With r2SCAN meta-GGA, we obtain for the (010) surface of Hf3Pt2PdZnIn2 in Amm2 (19.3 Å film) an E_surf of 1.79 J m⁻².
With r2SCAN meta-GGA, we obtain for Ga incorporated on the Cd sublattice (site 2 of 2) in ordered Cd0.5Zn0.5O in P2 (1 in 6) a unit-cell parameter a of 4.759 Å, a cell length b of 4.842 Å, a c-axis length of 7.508 Å, an average nearest-neighbor distance at the 4-coordinate dopant site of 1.906 Å and a relative change in volume per atom of -2.042 %.